Computed values

r2SCAN+D3(BJ) gives a sheet of GaSF (P3m1, No. 156) (1L) a formation energy of -1.55 eV/atom.
r2SCAN predicts that the Sb_{Sn} defect in MgTl2SnTe4 (I-42m, No. 121) (1 out of 4) has a lattice constant a of 8.655 Å, a lattice constant c of 7.232 Å, a mean distance from the doped site to its 4 nearest neighbours of 2.866 Å and a change in volume per atom of 0.287 %.
PBEsol predicts that Mg4RhNi (P4/mmm, No. 123) has a shear modulus (Hill average) of 43.18 GPa, a Young's modulus (Hill average) of 106.2 GPa, an elastic constant C11 of 130.7 GPa, an elastic constant C12 of 53.99 GPa, an elastic constant C13 of 48.37 GPa and an elastic constant C33 of 66.51 GPa.
PBEsol gives the (0001) surface of Fe2Ni7 (P-31m) (12.0 Å film) a work function of 5.09 eV.
PBEsol predicts that the Ca_{Mg} defect in chalcopyrite magnesium silicon arsenide (1 out of 16) has a substitution energy of -0.42 eV.
HSE06 predicts that the Vac_{H}^{0} defect (1-fold site) in KH3Cu2P2O8F2 (C2/m, No. 12) (36-atom host supercell) (remark: doubtful) has a theoretical widest gap near the Fermi level of 1.915 eV.
r2SCAN gives a (110)-oriented surface of MnFe2PdNi2 (P4/mmm, No. 123) (thickness t = 3.7 Å) a surface energy of 2.01 J/m2.
r2SCAN predicts that the (001) surface of TaNb2Si6 (C222) (19.7 Å film) has a work function of 4.09 eV.
PET-OMAD-S (machine-learned potential) predicts that In3Ga2P4Sb (R3m) has an elastic constant C44 of 23.44 GPa, a Poisson's ratio (Hill average) of 0.313, a Vickers hardness (empirical estimate) of 3.966 GPa, a longitudinal speed of sound in a polycrystal of 4.442 km/s, a transverse speed of sound in a polycrystal of 2.319 km/s and an elastic Debye temperature of 264.9 K.
HSE06 predicts that the (010) surface of Sc3NO3 (P21/m) (7.8 Å film) has a theoretical smallest direct gap of 2.816 eV.
MS-PBEl predicts that a (11-20)-oriented surface of Au2SnBi (P-6m2, No. 187) (thickness t = 8.9 Å) has a work function of 4.29 eV.
PBEsol+DMFT gives a sheet of TaMn2S6 (C2/m, No. 12) (1L) a largest lasting moment of a d shell in the paramagnet of 2.708 μB and a largest instantaneous moment of a d shell of 3.027 μB.